Simulation summary

When CoLaSb2 (P4/nmm) is calculated with GGA-PBEsol, the mass per unit volume is 7.82 g cm⁻³, the decomposition energy (negative if stable) is 40 meV per atom and the total density of states (TDOS) at EF is 0.62 per eV per atom. We ran r²SCAN on NbCuK2Se4 (Fddd) and found that its mass per unit volume is 3.87 g cm⁻³, its decomposition energy (negative if stable) is -4 meV per atom and its cohesive energy of the solid is 3.88 eV/atom.